crystal & case & method & remark & ¹⁷O quadrupolar coupling constant C_Q [MHz] & η (EFG) \\
\hline
non-crystalline InGaZnO$_4$ & O atom (bonded to 2 In, 1 Ga and 1 Zn; 3.57 Å from the defect) at interstitial H (charge +1; as a hydroxyl; nearest metals Ga at 2.4 Å, Ga at 2.7 Å, Zn at 2.7 Å, Ga at 2.8 Å and Ga at 3.2 Å) & r²SCAN & such values missed their lab check; a learned potential made the glass; includes a lasting rearrangement of the glass & -2.91 & 0.71 \\